DFT results

## Ga4AlP2N3 [Cm]
SevenNet-0 (machine-learned potential) results
Voigt–Reuss–Hill shear modulus: 33.45 GPa
Hill-averaged Young's modulus: 87.36 GPa
highest zone-center phonon frequency of the computed cell: 506.3 cm^-1
enthalpy of mixing ΔH_mix from the Imm2 end members Ga₄AlP₅ and Ga₄AlN₅: 323.4 meV atom⁻¹